Formula; Space group; System; Method; Surface energy σ [J/m2]
Ru2CSi; P21; (100) surface, 4.4 Å film; PET-MAD-S 1.6 (machine-learned potential); 2.0